DFT results

## amorphous In-Ga-Zn oxide (In:Ga:Zn = 3:2:1), Ga atom (with a share of the trapped electrons; neighbours O at 1.89, 1.93 and 1.93 Å; nearest metal Zn at 2.51 Å; 1.71 Å from the defect) at an O vacancy (charge 0; the missing O was bonded to 1 Ga and 3 Zn; nearest metals Zn at 1.6 Å, Ga at 1.7 Å, Zn at 2.3 Å, Zn at 2.5 Å and In at 3.2 Å)
LAK on r2SCAN geometries results
remark: such values missed their lab check; a learned potential made the glass
⁷¹Ga QCC (C_Q): -16.4 MHz
quadrupolar asymmetry: 0.42

## the reaction cyclo[C(CH3)(SiI3)CHCHCHCH]* → cyclo[C(CH3)(SiI2)CHCHCHCH]* + I* on Si-terminated ZrSi2(021) (axes c < a < b)
optB88-vdW//rev-vdW-DF2 results
remark: the same calculation in rev-vdW-DF2 missed its lab check
activation energy (Ea) relative to the adsorbed reactant state: 0.24 eV
energy of the activated complex relative to the reactant in the gas phase: -1.07 eV

## OCH3-terminated α-cristobalite SiO2(101) at 4.9 OCH3 nm⁻², etch step (*O)3Si(OCH3) + HF(g) + HF(g) → (*O)2SiF(OCH3) + *OH + HF(g) (HF breaking the Si-O back bond, with a second HF as the proton's relay), 1.63 nm² surface cell
HSE06-D3(BJ)//r2SCAN+rVV10 results
computed initial thin-slab band gap including surface states: 6.95 eV
energy of the highest occupied state of the initial slab, referenced to vacuum: -7.59 eV
E_LUMO − E_vac of the slab before reaction: -0.64 eV
computed gap between the highest occupied and lowest unoccupied levels of the thin slab at the TS, including surface states: 7.01 eV
computed post-step slab gap (thin slab, incl. surface states, free of gaseous products): 6.85 eV
E_HOMO of the reacted slab (E_vac = 0, any gas product removed): -7.49 eV

## amorphous ternary oxide containing indium and zinc in a mole ratio of 2 to 1, Zn atom (neighbours O at 2.11, 2.12, 2.15 and 2.25 Å; H at 1.64 Å; nearest metal Zn at 3.14 Å; 1.64 Å from the defect) at interstitial H (charge -1; as H on metal; nearest metals Zn at 1.6 Å, Zn at 2.4 Å, In at 2.7 Å, In at 3.3 Å and In at 3.4 Å)
r2SCAN results
remark: such values missed their lab check; a learned potential made the glass; usually not the lowest form at this charge
C_Q (e²qQ/h) of ⁶⁷Zn: -19.7 MHz
quadrupolar asymmetry: 0.72

## bare anatase TiO2(101), C atom (bonded to O and Co; one of 2 alike) of intact adsorbed CoCp(CO)2, coverage 0.86 per nm²
PBEsol ΔSCF on r2SCAN+rVV10 geometries results
remark: not checked against measurements; less sure, as electrons probably drifted into a level that the hole pulls down
core-level C 1s binding-energy shift (relative to C bonded to O and Co in gaseous CoCp(CO)2): -0.19 eV

## AlCl3 on Al/Sc-terminated Al3Sc(111) + 2.5 Me-amd/nm² precoverage, 2.03 nm² cell, Me-amd: N,N'-dimethylacetamidinate
r2SCAN+rVV10//rev-vdW-DF2 results
remark: the same calculation in rev-vdW-DF2 missed its lab check on clean surfaces; the layer rearranges into a higher form than its reference, and a lower one may exist; the clean surface's cell may differ in width
coverage-induced change in adsorption energy from the clean surface (positive if weaker): -0.17 eV

## alpha-Al2O3 (R-3c), Tc on Al's site, in its lowest form at each charge
DD-r2SCAN results
remark: not checked against measurements
relaxation volume at charge +1, Fermi level at the top of the valence band: 7.0 Å^3
ΔV_rel (q = +1, EF = EC): 15.1 Å^3

## the reaction SiCl4* → SiCl3* + Cl* on Si-terminated MnP-type RhSi(011) (axes b < a < c) precovered with 20.2 Rh per nm², 1.58 nm² cell
rev-vdW-DF2 results
remark: this method missed its lab check on clean surfaces' barriers; the saddle is mainly another motion than the bond's breaking
activation energy (Ea) relative to the adsorbed reactant state: 0.14 eV
energy of the activated complex relative to the reactant in the gas phase: -0.68 eV

## amorphous ternary oxide containing gallium and zinc in a mole ratio of 1 to 2, O atom (bonded to 2 Ga and 2 Zn; 3.25 Å from the defect) at an O vacancy (charge +2; the missing O was bonded to 1 Ga and 3 Zn; nearest metals Ga at 1.8 Å, Zn at 2.2 Å, Zn at 2.3 Å, Zn at 2.3 Å and Zn at 3.1 Å)
LAK on r2SCAN geometries results
remark: such values missed their lab check; a learned potential made the glass
¹⁷O quadrupolar coupling constant C_Q: -2.58 MHz

## the reactant complex of the gas-phase reaction Si(OCH3)3(CH2CH2CH3) + Si(OH)(OSiH3)3 → Si(OH)(OCH3)2(CH2CH2CH3) + Si(OCH3)(OSiH3)3, singlet; second reactant: a molecular model of a lone silanol; surface modeled: silica
ωB97X-D3(BJ) results
Si-O distance (shorter bond that the reaction breaks): 1.62 Å
Si-O Mayer bond order (shorter bond that the reaction breaks): 1.31
Si-O distance (longer bond that the reaction breaks): 1.64 Å
Si-O Mayer bond order (longer bond that the reaction breaks): 1.13
r(Si–O) for the shorter of the bonds formed in the reaction: 3.15 Å
MBO of the shorter Si–O bond formed by the reaction: 0.00

## C2H5 on O/Mo(110) at an O precoverage of 10.7 atoms/nm², surface cell area 1.12 nm²
rev-vdW-DF2 results
remark: the layer has a lower arrangement that the search missed
smallest bond length between C of the adsorbate and Mo of the surface: 2.28 Å
maximum C–H bond distance in the adsorbate: 1.11 Å
length of the C–C bond in the adsorbed state: 1.54 Å

## reaction of H2O2 with Sn(OH)2F–OSn(OH)3 (model compound for SnO2) in water that cleaves the Sn–O linkage but not the reagent's O–O bond, 3 additional explicit water molecules, 1 M etchant, pathway in which the metal first binds the incoming group
ωB97M-V/SMD//B3LYP-D4 results
remark: this method missed its lab check; includes the metal's uptake of water; the metal may hold too few waters; forms with a further bridge, which can be much lower, were left out
Gibbs free energy of the reactant complex relative to the separated reactants at 25 °C: -86.8 kJ mol⁻¹
relative Gibbs energy of TS1 (Sn-O formation, 25 °C, separated reactants taken as zero): -71.1 kJ mol⁻¹
free energy of intermediate 1 (bond not yet cleaved, new ligand other than water bound to the metal) at 25 °C with respect to the separated reactants: -97.7 kJ mol⁻¹
G(TS2) − G(separated reactants) for H transfer at 25 °C: -72.9 kJ mol⁻¹
Gibbs free energy of the second intermediate (bond intact, new non-water ligand on the metal) relative to the separated reactants at 25 °C: -102.5 kJ mol⁻¹
Gibbs free energy of TS3 (Sn-O bond cleavage and H transfer) relative to the separated reactants at 25 °C: -52.1 kJ mol⁻¹

## Na interstitial near the amorphous SiO2/amorphous InGaZnO4 interface, 1.7 Å into the amorphous SiO2 from interface 2, bonded to 5 O at charge +1
r2SCAN results
remark: one site in one model; shallow levels aren't counted
stable charge state across the a-InGaZnO4 band gap: 1 e

## anatase-phase TiO2 in which 1 Mg and 2 Sb replace Ti atoms in a cell of 16 formula units, lowest-energy configuration found, zero stress, space group C2, axes of the ideal anatase cell with a ≤ b
LDA results
remark: not checked against measurements
lattice constant a: 3.769 Å
unit cell parameter b: 3.769 Å
c: 9.576 Å
cell volume per formula unit: 34.01 Å^3

## Co (Fm-3m), step along [010] on the (100) surface, unreconstructed, one layer high, from the vicinal (501) surface with terraces 8.7 Å wide, for the Co atom with 9 neighbours within 2.94 Å
PBEsol results
displacement u⊥ from the bulk lattice site (normal to the vicinal plane, positive outwards): 0.02 Å
average bond length change relative to bulk: -0.4 %
mean energy of the filled d states (EF set to zero): -2.09 eV
local magnetic moment: 1.75 μB

## clean amorphous HfO2 surface, O atom (in C5H7O2; bonded to C, and to Hf of the surface; one of 2 alike) of reacted acetylacetone (enol) (split into C5H7O2 (on Hf) and H (on O)), surface coverage 0.84 nm⁻²
PBEsol ΔSCF on r2SCAN+rVV10 geometries results
remark: not checked against measurements; one small patch, and a learned potential made the glass; other products may be lower
ΔBE(O 1s) relative to gas-phase acacH (O bonded to C): 0.32 eV

## Sb-doped Zn2SnO4 (P4122) with 6.25% of the Sn sites substituted (7.7×10²⁰ cm⁻³), periodic dopants in the neutral charge state, lattice vectors of the r2SCAN-relaxed undoped host, spin-orbit effects omitted
TASK on r2SCAN geometries results
remark: the same calculation in HSE06 missed its lab check
EF − EV: 3.667 eV
energy upshift ΔE of the fundamental absorption edge: 0.766 eV
electron optical effective mass: 0.420 mₑ
unscreened plasma energy ħω_p: 1.59 eV

## H interstitial in amorphous In-Al-Zn-O (In:Al:Zn = 3:1:2), mean across sites
r2SCAN results
remark: a learned potential made the glass; not checked against measurements; some of its traps are shallow in r2SCAN, and may ionise in a larger cell
relative energy of OH beside two trapped electrons with respect to the hydride (q = -1): -0.49 eV

## cubic yttrium(III) oxide (Ia-3), Ca_{Y} center, charge 0, spin 1/2, on the Y site with 6 O at a mean 2.28 Å, about C1 symmetry, nucleus: O with 4 Y at 2.25 to 2.33 Å, 2.84 Å from the atom with the most spin
HSE06 results
remark: a lower, rearranged state exists; the sign means little, as η is near 1
¹⁷O quadrupolar coupling constant CQ: 0.84 MHz
η_EFG: 0.90

## β-Si3N4(0001) with 6.0 NH2/nm² and 6.0 NH/nm², band of the N-C stretch of CH2 bonded to C and N (mixed with the C-C stretch of CH3 bonded to C; rock of CH3 bonded to C; the lower in wavenumber of 2 such; one mode per cell) at the reacting site before the step N-Hf(NH2)(NEtMe)2* + NH3 → N-Hf(NH2)2(NEtMe)* + HNEtMe (earlier: Hf(NEtMe)4 binds at N-H and loses NEtMe as HNEtMe, then NH3 replaces the grafted group's NEtMe with NH2, releasing HNEtMe), cell area 1.5 nm²
PBEsol results
mean bond length ⟨r⟩ of the stretching bonds: 1.447 Å

## N substituting for O near the a-Al2O3/a-InGaZn4O7 interface, 6.4 Å from interface 1 on the amorphous InGaZn4O7 side
HSE06 results
remark: one site in one model; a nearby site is lower; a lower state of another sort isn't counted; includes a wider rearrangement of the stack; this method missed its lab check
trap energy ET − EV for the +5/+3 transition, with respect to the a-InGaZn4O7 valence band: 1.40 eV
trap energy ET − EV for the +5/+2 transition, with respect to the a-InGaZn4O7 valence band: 1.34 eV

## Cl on O's site in amorphous In-Ga-Zn oxide (In:Ga:Zn = 3:1:1), Fermi level at the conduction band minimum, against ½Cl2 and ½O2
HISS results
remark: a learned potential made the glass; not checked against measurements; some sites trap no further electrons
SD of E_form over sites (charge state +1): 0.82 eV

## diamond (carbon), (N_{C}–Sn_{C}) defect complex, charge 0, spin 1/2, about Cs symmetry, nucleus: C with 4 C at 1.49 to 1.56 Å, 1.49 Å from the atom with the most spin, mean of 2 alike
DD-PBE0 on HSE06 geometries results
isotropic ¹³C hyperfine coupling constant: -23.5 MHz
b(¹³C) (where A∥ = a + 2b): 1.24 MHz
Voronoi spin population of the atom: 0.002 electrons

## amorphous oxide with a metal composition of In:Ga:Zn = 1:1:2, Zn atom (bonded to 3 O and 1 H; to 4 O without the defect; 1.69 Å from the defect) at an O vacancy with one H 2.1 Å away (charge -1; as H on metal; the missing O was bonded to 1 Ga and 3 Zn; the metals nearest to the vacant site are Ga at 1.5 Å, Zn at 1.7 Å, Zn at 1.8 Å, Zn at 2.0 Å and Zn at 3.3 Å)
r2SCAN results
remark: such values missed their lab check; a learned potential made the glass; it may ionize in a larger cell; metals trap two of the electrons, and in HSE06 such forms are almost never as stable as charge +1
C_Q (e²qQ/h) of ⁶⁷Zn: -10.4 MHz
quadrupolar asymmetry: 0.60